{"formula": "aqueous cleavage of the Ge-O bond of Ge(GeH3)(OH)2-OGeH3 (a cluster model of germanium's native oxide) by acid hydrolysis with H3O⁺", "case": "plus 3 explicit H2O, etchant conc. 1 M, proceeding associatively", "xc": "LC-ωPBE-D3(BJ)/SMD//B3LYP-D4", "remark": "this method missed its lab check; probably too high, as the hydronium must stay beside the bond", "relative Gibbs energy of the pre-reactive complex (25 °C, separated reactants as zero) [kJ/mol]": 17.5, "ΔG‡(TS1) vs. separated reactants (Ge–O formation + H transfer, 25 °C) [kJ/mol]": 42.8, "ΔG of the adduct intermediate with respect to the separate reactants at 25 °C [kJ/mol]": 45.8, "Gibbs free energy of TS2 (Ge–O bond cleavage with H transfer) relative to the separated reactants at 25 °C [kJ/mol]": 46.8, "Gibbs energy ΔG of the post-reactive complex relative to the reactants at infinite separation (25 °C) [kJ/mol]": 37.9}
{"formula": "aqueous cleavage of the Si-O bond of Si(CH3)2-O in the ring Si(CH3)2O(SiH2O)3 (a cluster model of a low-k organosilicate) by F⁻", "case": "plus 3 explicit H2O, etchant conc. 1 M, proceeding associatively", "xc": "ωB97M-V/C-PCM//B3LYP-D4", "remark": "this method missed its lab check", "relative Gibbs energy of the pre-reactive complex (25 °C, separated reactants as zero) [kJ/mol]": 46.8, "Gibbs free energy of the first transition state (Si-F bond formation) relative to the separated reactants at 25 °C [kJ/mol]": 62.3, "ΔG of the adduct intermediate with respect to the separate reactants at 25 °C [kJ/mol]": 58.0, "Gibbs free energy of TS2 (Si–O bond cleavage) relative to the separated reactants at 25 °C [kJ/mol]": 77.2, "Gibbs energy ΔG of the post-reactive complex relative to the reactants at infinite separation (25 °C) [kJ/mol]": 58.8}
{"formula": "the aqueous cleavage of the Si-H bond of Si(SiH3)(SnH3)(OH)-H (a cluster model of SiGeSn) by F⁻", "case": "3 further explicit waters, etchant at 1 mol/L, associative path", "xc": "PBE0-D3(BJ)/SMD//B3LYP-D4", "remark": "this method missed its lab check", "relative Gibbs energy of the pre-reactive complex (25 °C, separated reactants as zero) [kJ/mol]": 14.9, "ΔG of the adduct intermediate with respect to the separate reactants at 25 °C [kJ/mol]": 33.0, "free energy of the second transition state (Si–H bond breaking with 3 hydrogen transfers) with respect to the isolated reactants at 25 °C [kJ/mol]": 78.6, "Gibbs energy ΔG of the post-reactive complex relative to the reactants at infinite separation (25 °C) [kJ/mol]": -34.2}
{"formula": "splitting of AlF2(H2O)-OAl(OH)2(H2O) (Al2O3 model cluster) at the Al–O bond by H2O2 (its O–O bond remaining unbroken) under aqueous conditions", "case": "1 M etchant, 3 more waters treated explicitly, bond from the metal to the incoming group forms first", "xc": "ωB97M-V/SMD//B3LYP-D4", "remark": "this method missed its lab check; includes the metal's uptake of water; the metal may hold too few waters; forms with a further bridge, which can be much lower, were left out", "relative Gibbs energy of the pre-reactive complex (25 °C, separated reactants as zero) [kJ/mol]": -36.8, "G_rel of the 1st intermediate (intact bond, new metal-bound group other than H2O, T = 25 °C, referenced to separated reactants) [kJ/mol]": -27.5, "G_rel of the 2nd TS (2 H transfers, T = 25 °C, zero at isolated reactants) [kJ/mol]": -4.2, "relative Gibbs energy ΔG of INT2 (bond uncleaved, incoming non-water group bound to the metal, 25 °C, separated reactants as zero) [kJ/mol]": -24.5, "ΔG‡ for Al-O bond cleavage via TS3 measured from the separated reactants at 25 °C [kJ/mol]": 22.4}
{"formula": "the aqueous oxidation of the Si-Si bond of SiH(OH)-SiH2 in the ring SiH(OH)(SiH2)3 (a cluster model of amorphous silicon) by H2O2", "case": "3 further explicit waters, etchant at 1 mol/L, multistep oxidation", "xc": "ωB97M-V/SMD//B3LYP-D4", "remark": "this method missed its lab check", "relative Gibbs energy of the pre-reactive complex (25 °C, separated reactants as zero) [kJ/mol]": 25.4, "ΔG of the adduct intermediate with respect to the separate reactants at 25 °C [kJ/mol]": 62.6, "ΔG(TS2) vs. separated reactants (Si–O forming, Si–Si and O–O breaking, 4 H transfers, 25 °C) [kJ/mol]": 79.8, "Gibbs energy ΔG of the post-reactive complex relative to the reactants at infinite separation (25 °C) [kJ/mol]": -536.3}
{"formula": "cleavage of the Si–O bond by H3PO4 in water for the Si(OH)2F-OSiH3 cluster model of SiO2", "case": "plus 6 explicit H2O, etchant conc. 1 M, proceeding associatively", "xc": "LC-ωPBE-D3(BJ)/SMD//B3LYP-D4", "remark": "this method missed its lab check", "relative Gibbs energy of the pre-reactive complex (25 °C, separated reactants as zero) [kJ/mol]": 25.8, "Gibbs free energy of the first transition state (Si-O bond formation) relative to the separated reactants at 25 °C [kJ/mol]": 45.0, "ΔG for forming the first intermediate, an adduct, from the separate reactants at 25 °C [kJ/mol]": 34.8, "G(TS2) − G(separated reactants) for H transfer at 25 °C [kJ/mol]": 53.5, "ΔG(IM2) relative to isolated reactants (adduct, T = 25 °C) [kJ/mol]": 51.0, "ΔG‡ for Si-O bond cleavage via TS3 measured from the separated reactants at 25 °C [kJ/mol]": 62.5}
{"formula": "splitting of Al(OH)2(H2O)-OAl(OH)2(H2O) (Al2O3 model cluster) at the Al–O bond by H2O2 (its O–O bond remaining unbroken) under aqueous conditions", "case": "1 M etchant, 3 more waters treated explicitly, bond from the metal to the incoming group forms first", "xc": "DLPNO-CCSD(T)/CBS//B3LYP-D4 plus ωB97M-V/SMD solvation", "remark": "this method missed its lab check; includes the metal's uptake of water; the metal may hold too few waters; forms with a further bridge, which can be much lower, were left out", "relative Gibbs energy of the pre-reactive complex (25 °C, separated reactants as zero) [kJ/mol]": -10.1, "relative Gibbs energy ΔG of INT2 (bond uncleaved, incoming non-water group bound to the metal, 25 °C, separated reactants as zero) [kJ/mol]": -1.9, "ΔG‡ for Al-O cleavage with H transfer via TS3 measured from the separated reactants at 25 °C [kJ/mol]": 46.0}
{"formula": "the aqueous oxidation of the Ge-Ge bond of GeH2(GeH3)-GeH3 (a cluster model of germanium) by HO2⁻", "case": "6 further explicit waters, etchant at 1 mol/L, one-step oxidation", "xc": "r2SCAN-D4/SMD//B3LYP-D4", "remark": "this method missed its lab check", "relative Gibbs energy of the pre-reactive complex (25 °C, separated reactants as zero) [kJ/mol]": 22.0, "Gibbs energy of the transition state relative to the separated reactants (2 Ge-O bonds form, Ge-Ge breaks and O-O breaks, 25 °C) [kJ/mol]": 85.3, "Gibbs energy ΔG of the post-reactive complex relative to the reactants at infinite separation (25 °C) [kJ/mol]": -318.5}
{"formula": "SiH(OH)-Si bond along an edge of a ten-atom silicon cage with H caps, as on Si(100), under aqueous H2O2/NH3 oxidation", "case": "3 extra explicit H2O, preassociated etchant at 1 mol/L, multistep oxidation", "xc": "PBE0-D3(BJ)/SMD//B3LYP-D4", "remark": "this method missed its lab check", "relative Gibbs energy of the pre-reactive complex (25 °C, separated reactants as zero) [kJ/mol]": 5.9, "Gibbs free energy of the first transition state (Si-O bond formation) relative to the separated reactants at 25 °C [kJ/mol]": 47.7, "ΔG of the adduct intermediate with respect to the separate reactants at 25 °C [kJ/mol]": 37.8, "ΔG(25 °C) for separated reactants → TS2 (Si–Si and O–O cleavage with Si–O formation and H transfer) [kJ/mol]": 35.6, "Gibbs energy ΔG of the post-reactive complex relative to the reactants at infinite separation (25 °C) [kJ/mol]": -466.4}
{"formula": "Si(NHSiH3)2(NH2)-NHSiH3 + 2 HF reaction in water (Si–N cleavage, silicon nitride cluster model)", "case": "1 M pre-complexed etchant, +3 explicit H2O, associative route", "xc": "PBE0-D3(BJ)/SMD//B3LYP-D4", "remark": "this method missed its lab check", "relative Gibbs energy of the pre-reactive complex (25 °C, separated reactants as zero) [kJ/mol]": -20.2, "ΔG‡(TS1) vs. separated reactants (Si–F formation + H transfer, 25 °C) [kJ/mol]": 22.6, "ΔG for forming the first intermediate, an adduct, from the separate reactants at 25 °C [kJ/mol]": -38.4, "G_rel of the 2nd TS (2 H transfers, T = 25 °C, zero at isolated reactants) [kJ/mol]": -27.8, "ΔG(IM2) relative to isolated reactants (adduct, T = 25 °C) [kJ/mol]": -40.6, "ΔG‡ for Si-N bond cleavage via TS3 measured from the separated reactants at 25 °C [kJ/mol]": -6.6}
{"formula": "Mo–O bond cleavage in MoO2(OH)-OMoO2OH (a cluster model of MoO3) by F⁻ in aqueous solution", "case": "1 M etchant, 2 more waters treated explicitly, bond from the metal to the incoming group forms first", "xc": "LC-ωPBE-D3(BJ)/SMD//B3LYP-D4", "remark": "this method missed its lab check; includes the metal's uptake of water; the metal may hold too few waters; forms with a further bridge, which can be much lower, were left out", "relative Gibbs energy of the pre-reactive complex (25 °C, separated reactants as zero) [kJ/mol]": -28.3, "ΔG‡(TS1) vs. separated reactants (Mo–F formation + H transfer, 25 °C) [kJ/mol]": -17.8, "Gibbs free energy change from the separated reactants to the bond-intact intermediate bearing a new non-water ligand on the metal center at 25 °C [kJ/mol]": -56.1, "Gibbs free energy of TS2 (Mo–O bond cleavage with H transfer) relative to the separated reactants at 25 °C [kJ/mol]": -14.4, "Gibbs energy ΔG of the post-reactive complex relative to the reactants at infinite separation (25 °C) [kJ/mol]": -28.9}
{"formula": "the aqueous cleavage of the Al-Sb bond of Al(OH)2(H2O)-SbH2 (a cluster model of AlSb) by HCl", "case": "3 further explicit waters, etchant at 1 mol/L, its parts already together, a path on which the metal first binds the new group", "xc": "PBE0-D3(BJ)/SMD//B3LYP-D4", "remark": "this method missed its lab check; includes the metal's uptake of water; the metal may hold too few waters", "relative Gibbs energy of the pre-reactive complex (25 °C, separated reactants as zero) [kJ/mol]": -23.9, "Gibbs free energy of TS2 (Al–Sb bond cleavage) relative to the separated reactants at 25 °C [kJ/mol]": 11.8, "Gibbs energy of the second intermediate relative to the separated reactants (with the bond broken and a new group other than water on the metal, 25 °C) [kJ/mol]": -14.8, "ΔG‡ for H transfer via TS3 measured from the separated reactants at 25 °C [kJ/mol]": -7.0}